Computed values

* tetragonal TlIO4 in #88, calculated at 300 K: r²SCAN 3rd-order/2nd-order force ratio in percent for thermal displacements with classical statistics 17, four-phonon percentage of the total scattering rate of heat-carrying phonons 21, coherences' conductivity κC as a percentage of total lattice thermal conductivity 28
* monoclinic PtCu2Ho2Ba3O10 in #12: r²SCAN (remark: without LO-TO splitting) maximum zone-center phonon frequency (no LO-TO splitting) 636 cm^-1
* layered perovskite Ti2La2O7 in #4: r²SCAN (remark: signs depend on the cell's orientation) e34 component of the piezoelectric stress tensor -0.16 C/m², e36 component of the piezoelectric stress tensor -0.07 C/m²
* TlSbP2S6 in P21: r2SCAN+rVV10 max. phonon frequency 666 cm^-1, highest Γ-point LO phonon wavenumber 666 cm^-1, mean vibrational frequency 234 cm^-1, Debye temperature from the mean phonon frequency 449 K, largest phonon DOS gap 70 cm^-1, zero-point energy 43.5 meV per atom
* GaMo2C MAX phase, calculated at 300 K: r²SCAN 3rd-order/2nd-order force ratio in percent for thermal displacements with classical statistics 17, four-phonon percentage of the total scattering rate of heat-carrying phonons 7, coherences' conductivity κC as a percentage of total lattice thermal conductivity 2
* Cu2CdSnTe2S2 in Fmm2: r2SCAN+SOC (remark: The undoped crystal's own electrons and holes change the coefficient by 10 μV/K or more up to 10¹⁹ per cm³ at 300 K, up to 10²⁰ at 600 K and up to 10²⁰ at 900 K, and the second set's often at heavier doping and lower temperature too. Those values, of which some even have their sign reversed, hang on the gap, and on giving electrons and holes the same relaxation time. r2SCAN usually makes a gap too narrow. HSE06 gives these bands a gap of 0.53 eV) σ/τ at zero doping and T = 300 K 0.33 ×10¹⁸ per Ω m s, σ/τ at zero doping and T = 600 K 1.7 ×10¹⁸ per Ω m s, σ/τ at zero doping and T = 900 K 4.0 ×10¹⁸ per Ω m s
* tetragonal AlInP2 in #122: r²SCAN maximum thickness-shear electromechanical coupling coefficient k² 0.0 %, max. e31,f (clamped film) 0.04 C/m², largest energy harvesting figure of merit e31,f²/ε 0 GPa
* hexagonal GaSrPO in #186: r²SCAN (remark: without LO-TO splitting) maximum zone-center phonon frequency (no LO-TO splitting) 656 cm^-1
* orthorhombic IrScSi in #62, mobile electrons: r2SCAN+SOC (remark: The undoped crystal's own electrons and holes change the coefficient by 10 μV/K or more up to 10²¹ per cm³ at 300 K, up to 10²¹ at 600 K and up to 10²¹ at 900 K, and the second set's often at heavier doping and lower temperature too. Those values hang on the overlap, and on giving electrons and holes the same relaxation time. HSE06 gives these bands no gap) Seebeck coefficient at 600 K and a carrier concentration of 1e+18 cm⁻³ -10 μV K⁻¹, Seebeck coefficient at 600 K and a carrier concentration of 1e+19 cm⁻³ -10 μV K⁻¹, Seebeck coefficient at 600 K and a carrier concentration of 1e+20 cm⁻³ -10 μV K⁻¹, Seebeck coefficient at 600 K and a carrier concentration of 1e+21 cm⁻³ -16 μV K⁻¹
* åkermanite-type CoSr2Si2O7: r2SCAN+U energy above hull (E_hull) 0.0 meV per atom, ρ_calc 4.01 g/cc
* 1T-PtSe2 in P-3m1, electrons: r2SCAN+SOC (remark: The undoped crystal's own electrons and holes change the coefficient by 10 μV/K or more up to 10²⁰ per cm³ at 300 K, up to 10²⁰ at 600 K and up to 10²¹ at 900 K, and the second set's often at heavier doping and lower temperature too. Those values hang on the overlap, and on giving electrons and holes the same relaxation time. r2SCAN can close a real gap. HSE06 gives these bands no gap) Seebeck coefficient at 900 K and a carrier concentration of 1e+18 cm⁻³ -81 μV K⁻¹, Seebeck coefficient at 900 K and a carrier concentration of 1e+19 cm⁻³ -83 μV K⁻¹, Seebeck coefficient at 900 K and a carrier concentration of 1e+20 cm⁻³ -105 μV K⁻¹, Seebeck coefficient at 900 K and a carrier concentration of 1e+21 cm⁻³ -146 μV K⁻¹
* orthorhombic PtCoCuS4 in #74, mobile electrons: r2SCAN+SOC (remark: The undoped crystal's own electrons and holes change the coefficient by 10 μV/K or more up to 10¹⁸ per cm³ at 600 K and up to 10¹⁹ at 900 K, and the second set's often at heavier doping and lower temperature too. Those values hang on the gap, and on giving electrons and holes the same relaxation time. r2SCAN usually makes a gap too narrow. HSE06 gives these bands a gap of 1.16 eV) Seebeck coefficient at 900 K and a carrier concentration of 1e+18 cm⁻³ -317 μV K⁻¹, Seebeck coefficient at 900 K and a carrier concentration of 1e+19 cm⁻³ -410 μV K⁻¹, Seebeck coefficient at 900 K and a carrier concentration of 1e+20 cm⁻³ -373 μV K⁻¹, Seebeck coefficient at 900 K and a carrier concentration of 1e+21 cm⁻³ -194 μV K⁻¹
* monoclinic IrSbAs in #14, positive charge carriers (holes): r2SCAN+SOC (remark: The undoped crystal's own electrons and holes change the coefficient by 10 μV/K or more up to 10¹⁸ per cm³ at 900 K, and the second set's often at heavier doping and lower temperature too. Those values hang on the gap, and on giving electrons and holes the same relaxation time. r2SCAN usually makes a gap too narrow. HSE06 gives these bands a gap of 1.22 eV) maximum PF/τ at 300 K 20 ×10¹⁰ W/(m K² s), maximum PF/τ at 600 K 53 ×10¹⁰ W/(m K² s), maximum PF/τ at 900 K 76 ×10¹⁰ W/(m K² s)
* monoclinic Rh2CrTe4 in #12: r²SCAN F_vib including zero-point energy at 50 K 24 meV per atom, F_vib including zero-point energy at 100 K 20 meV per atom, F_vib including zero-point energy at 200 K -3 meV per atom, F_vib including zero-point energy at 298 K -37 meV per atom, F_vib including zero-point energy at 600 K -186 meV per atom, F_vib including zero-point energy at 1000 K -443 meV per atom
* cubic AlSc3N in #221: r²SCAN high-energy cut-off of the phonon spectrum 65 meV
* triclinic Sc2S3 in #2: r2SCAN+SOC intrinsic electrical conductivity in the most conductive direction divided by the relaxation time at 900 K 0.0011 ×10¹⁸ per Ω m s, electrical conductivity divided by relaxation time (undoped, second-best conducting axis, 900 K) 0.0010 ×10¹⁸ per Ω m s, undoped electrical conductivity over relaxation time along the third principal axis at 900 K 0.00013 ×10¹⁸ per Ω m s
* tetragonal GaAg2SbSe4 in #82: r2SCAN+rVV10 and r2SCAN frequency ω of the strongest infrared-active mode 226 cm^-1, IR intensity of the most intense mode 354 km/mol, IR intensity summed over all modes 1593 km/mol, highest polar LO phonon frequency 244 cm^-1
* tetragonal CrCu2Se4 in #121: r2SCAN and r2SCAN+rVV10 highest polar LO phonon frequency 378 cm^-1
* trigonal Te in P3121, at 300 K: r2SCAN+rVV10 3rd-order/2nd-order force ratio in percent for thermal displacements with classical statistics 21, four-phonon percentage of the total scattering rate of heat-carrying phonons 8, coherences' conductivity κC as a percentage of total lattice thermal conductivity 2
* orthorhombic AlGaO3 in #33: r²SCAN gravimetric heat capacity at constant volume (298 K) 0.593 J/g·K
* triclinic Sn2Hg3Ag4Se9 in #1, positive charge carriers (holes): r2SCAN+SOC (remark: The undoped crystal's own electrons and holes change the coefficient by 10 μV/K or more up to 10¹⁸ per cm³ at 600 K and up to 10¹⁹ at 900 K, and the second set's often at heavier doping and lower temperature too. Those values, of which some even have their sign reversed, hang on the gap, and on giving electrons and holes the same relaxation time. r2SCAN usually makes a gap too narrow. HSE06 gives these bands a gap of 0.95 eV) Seebeck coefficient at 900 K and a carrier concentration of 1e+18 cm⁻³ -237 μV K⁻¹, Seebeck coefficient at 900 K and a carrier concentration of 1e+19 cm⁻³ 188 μV K⁻¹, Seebeck coefficient at 900 K and a carrier concentration of 1e+20 cm⁻³ 323 μV K⁻¹, Seebeck coefficient at 900 K and a carrier concentration of 1e+21 cm⁻³ 152 μV K⁻¹
* TaW in Imma: r²SCAN phonon energy at which the cumulative resistivity at 77 K reaches 50% of its total 18 meV
* orthorhombic SnMgCa in #62: HSE06+SOC c-axis electrical conductivity per relaxation time σ/τ of the undoped material at 300 K 7.1 ×10¹⁸ per Ω m s, c-axis electrical conductivity per relaxation time σ/τ of the undoped material at 600 K 10 ×10¹⁸ per Ω m s, c-axis electrical conductivity per relaxation time σ/τ of the undoped material at 900 K 14 ×10¹⁸ per Ω m s
* double perovskite LuBa2SbO6: r²SCAN E_form -2.96 eV/atom